Ti in Fm-3m (+0.8% uniaxial strain along [110]) was studied in GFN1-xTB (tight binding), where its strain energy equals 0.762 meV/atom and its uniaxial stress (tension positive) equals 1.333 GPa.
GaBP2 in P3m1 (-1% biaxial strain in the (0001) plane) was studied in SevenNet-0 (machine-learned potential), where its strain energy equals 1.729 meV/atom and its mean in-plane stress σ_∥ (positive = tensile) equals -1.774 GPa.
Within PET-OMAD-S (machine-learned potential), SbGa2P2As in Imm2 (-3% biaxial strain parallel to (100)) is found to have a strain energy of 16.47 meV/atom and a mean in-plane stress σ_∥ (positive = tensile) of -4.008 GPa.
Within rev-vdW-DF2, GeBiSb3Te7 in P3m1 (-3.6% biaxial strain parallel to (0001)) is found to have a strain energy of 18.96 meV/atom and a mean in-plane stress σ_∥ (positive = tensile) of -2.741 GPa.
Within PBE, TiSi2O6 in C222 (-3% biaxial strain in the (001) plane) is found to have a strain energy of 10.21 meV/atom and a mean in-plane stress σ_∥ (positive = tensile) of -3.248 GPa.
Within LDA, TiNbVN3 in Imm2 ((100)-plane biaxial strain: +4.5%, cell clamped out of plane) (remark: doubtful) is found to have a strain energy of 83.62 meV/atom.
In6AlP7 in I-4m2 (+4.5% biaxial strain in the (001) plane, other dimensions held) was studied in MACE-MPA-0 (machine-learned potential), where its strain energy equals 46.26 meV/atom and its mean in-plane stress σ_∥ (positive = tensile) equals 5.839 GPa.
Within PBEsol, BaSr2Ti3O9 in P-3m1 ((11-20)-plane biaxial strain: +2%, cell clamped out of plane) (remark: doubtful) is found to have a strain energy of 12.65 meV/atom.
Within non-SCC DFTB (tight binding), alpha-cristobalite SiO2 in P41212 (-0.5% uniaxial strain along [001]) is found to have a strain energy of 0.037 meV/atom and a uniaxial stress (tension positive) of -0.179 GPa.
Within r²SCAN, MgZnO2 in P-6m2 (-0.8% strain applied along the [0001] axis) is found to have a strain energy of 0.462 meV/atom and a uniaxial stress (tension positive) of -1.467 GPa.
RbYS2 in R-3m (+2% biaxial strain parallel to (11-20)) was studied in PBE, where its strain energy equals 5.784 meV/atom and its mean in-plane stress σ_∥ (positive = tensile) equals 1.683 GPa.
Tl2InGaSe4 in I-42m ([001] axis strained by +4.5%, remaining dimensions unchanged) was studied in SevenNet-0 (machine-learned potential), where its strain energy equals 11.00 meV/atom and its uniaxial stress (tension positive) equals 2.681 GPa.